DFT results

Calculations on the MoF₅* + H* -> MoF₄* + HF* step on the Si-terminated Mo₅Si₃(110) slab with optB88-vdW//rev-vdW-DF2 (remark: the same calculation in rev-vdW-DF2 missed its lab check; a much lower path may exist) yield a barrier height from the separately adsorbed reactants of 2.34 eV.
With RPBE//rev-vdW-DF2, we obtain for the reaction ScBr* + H* → Sc* + HBr* on Sc/Si-terminated ScSi(010) (axes c < a < b) (remark: the path's real top is probably higher; a lower minimum lies just before the saddle; only an estimate, as no saddle converged) a barrier height from the separately adsorbed reactants of 3.14 eV.
With optB88-vdW//rev-vdW-DF2, we obtain for the surface step AlI₃* + NiCl₂* → AlClI₃* + NiCl* on the aluminum-terminated (100) face of NiAl (remark: the same calculation in rev-vdW-DF2 missed its lab check; close to its periodic image, so may depend on the cell's size; further bonds break past the saddle) a barrier height from the separately adsorbed reactants of 0.45 eV.
With optB88-vdW//rev-vdW-DF2, we obtain for the reaction Hf(N(CH3)2)2* + H* → Hf(N(CH3)2)* + HN(CH3)2* on Hf/N-terminated HfN(100) (remark: the same calculation in rev-vdW-DF2 missed its lab check; the saddle is only one stage's, and another may be higher; a much lower path may exist; DFT didn't follow the whole path) a barrier height from the separately adsorbed reactants of 2.64 eV.
With RPBE//rev-vdW-DF2, we obtain for C₂H₂* + O* -> CHC* + OH* on Ir (100) a barrier height from the separately adsorbed reactants of 1.39 eV.
Calculations on CHCHCCH(O)CH₂CH₂CC* + O* -> CHCHCCH(O)CH₂CHCC* + OH* on Rh (100) with RPBE//rev-vdW-DF2 yield a barrier height from the separately adsorbed reactants of 1.23 eV.
Calculations on the reaction N2H4* + Br* → NH2NH* + HBr* on Mo(321) precovered with 6.3 Br per nm² (1.11 nm² cell) with optB88-vdW//rev-vdW-DF2 (remark: the same calculation in rev-vdW-DF2 missed its lab check on clean surfaces' barriers; the layer rearranges into a higher form than its reference, and a lower one may exist) yield a barrier height from the separately adsorbed reactants of 1.85 eV and a reverse Ea relative to isolated adsorbed products of 0.66 eV.
Calculations on the reaction NH* + O* → OH* + N* on Si/Ti-terminated C54-TiSi2(131) (axes a < b < c) with rev-vdW-DF2 (remark: this method missed its lab check) yield a barrier height from the separately adsorbed reactants of 1.95 eV.
Calculations on the surface step RhCl₃* + H* → RhCl₂* + HCl* on the Al/Rh-terminated RhAl(110) surface at a preadsorbed H coverage of 11.9 nm⁻² (A = 1.01 nm²) with r2SCAN+rVV10//rev-vdW-DF2 (remark: the same calculation in rev-vdW-DF2 missed its lab check on clean surfaces' barriers; it may split as it lands; the layer rearranges into a higher form than its reference, and a lower one may exist) yield a barrier height from the separately adsorbed reactants of 1.89 eV.
Calculations on cyclo[CH(O)CH₂CH₂CHCHCH₂CH₂CH]* + O* → cyclo[C(O)CH₂CH₂CHCHCH₂CH₂CH]* + OH* on Pt(111) with optB88-vdW//rev-vdW-DF2 (remark: the same calculation in rev-vdW-DF2 missed its lab check) yield a barrier height from the separately adsorbed reactants of 1.46 eV.
With rev-vdW-DF2, we obtain for the reaction Ru(C2H5)Cp(CO)2* + O* → Ru(C2H5)Cp(CO)* + CO2* on Ru(10-15) precovered with 5.9 O per nm² (A = 1.69 nm²) (remark: this method missed its lab check on clean surfaces' barriers; the layer rearranges into a higher form than its reference, and a lower one may exist; the barrier may be far too high, as the path may not begin at the reactant's lowest pose; the search may have missed a lower arrangement of the layer; the barrier may be too low, as DFT didn't follow the whole path; DFT didn't follow the whole path) a barrier height from the separately adsorbed reactants of 1.34 eV.
With optB88-vdW//rev-vdW-DF2, we obtain for the elementary step MoI₂(ads) + H(ads) → MoI(ads) + HI(ads) on tetragonal MoSi₂(110) (Mo/Si termination) (remark: the same calculation in rev-vdW-DF2 missed its lab check; a lower path, on which other bonds change too, may exist) a barrier height from the separately adsorbed reactants of 2.02 eV.
Calculations on the reaction H2* + Cl* → HCl* + H* on Si-terminated CoSi2(111) precovered with 9.9 Cl per nm² (A = 1.12 nm²) with optB88-vdW//rev-vdW-DF2 (remark: the same calculation in rev-vdW-DF2 missed its lab check on clean surfaces' barriers; the surface itself rearranges; the layer rearranges into a lower form than its reference; the layer has a lower arrangement that the search missed; the barrier may be too high, as the path starts above the reactants' lowest state; may include a further rebuilding of the surface) yield a barrier height from the separately adsorbed reactants of 2.53 eV and a reverse Ea relative to isolated adsorbed products of 2.63 eV.
With RPBE//rev-vdW-DF2, we obtain for the reaction SiI* + H* → HI* + Si* on Si/Ti-terminated Ti5Si3(0001) (remark: the program warned about an electronic state; a much lower path may exist; the path's real top is probably higher; only an estimate, as no saddle converged) a barrier height from the separately adsorbed reactants of 2.50 eV.
With r2SCAN+rVV10//rev-vdW-DF2, we obtain for Al(C₂H₅)₂* + CuCl* -> Al(C₂H₅)₂Cl* + Cu* on Al/Cu-terminated η2 CuAl (001) (lattice parameters b < c < a) (remark: the same calculation in rev-vdW-DF2 missed its lab check; the path's real top is probably higher; only an estimate, as no saddle converged) a barrier height from the separately adsorbed reactants of 0.72 eV.
Calculations on the reaction of adsorbed ZrI₄ with adsorbed AlI₂ to adsorbed AlI₃ and adsorbed ZrI₃ on Al-terminated D0₂₃-ZrAl₃(110) with r2SCAN+rVV10//rev-vdW-DF2 (remark: the same calculation in rev-vdW-DF2 missed its lab check; only an estimate, as no saddle converged; further bonds break past the saddle) yield a barrier height from the separately adsorbed reactants of 0.56 eV.